## the aqueous cleavage of the Si-Si bond of Si(SiH3)2F-SiH3 (a cluster model of silicon) by acid hydrolysis with H3O⁺, 3 further explicit waters, etchant at 1 mol/L, associative path
LC-ωPBE-D3(BJ)/SMD//B3LYP-D4 results
remark: this method missed its lab check; the change with temperature is unreliable; probably too high, as the hydronium must stay beside the bond
base-10 logarithm of the per-bond Eyring rate in s⁻¹ at 80 °C and an etchant concentration of 1 mol L⁻¹: -15.1
base-10 logarithm of the per-bond Eyring rate in s⁻¹ at 160 °C and an etchant concentration of 1 mol L⁻¹: -12.0

## adlayer of CH on Al/Cu-terminated θ-CuAl2(101), 1.41 nm² cell
rev-vdW-DF2 results
remark: not checked against measurements
mean formation energy per adsorbate at 0.7 per nm², against CH4(g) and H2(g): 1.64 eV
mean formation energy per adsorbate at 2.1 per nm², against CH4(g) and H2(g): 1.58 eV

## α-quartz silicon dioxide, pair made of a Na interstitial defect and substitutional Zr on the Si site (Na_{i}–Zr_{Si}), charge 0, spin 1/2, about C1 symmetry, nucleus: Zr with 4 O at 1.97 to 2.06 Å, part of the defect and with the most spin
PBEsol on HSE06 geometries results
remark: hardly checked against measurements for such a metal; this charge is never the stable one; much of the isotropic part may be the PAW potential's error; the isotropic part is numerically unsure by about 3 MHz; the orbital term is left out, and may be large; the isotropic part lacks core polarization
⁹¹Zr isotropic hyperfine coupling constant: -228 MHz

## bare anatase-phase TiO2 (101) substrate, Cl atom (bonded to Al, and to Ti of the surface) of intact adsorbed AlMe2Cl, coverage 0.86 per nm²
PBEsol ΔSCF on r2SCAN+rVV10 geometries results
remark: its lab check passed, but had no case like this
E_B(Cl 2p3/2) (adsorbate-free surface E_vac = 0, calibrated to one experimental line): 203.99 eV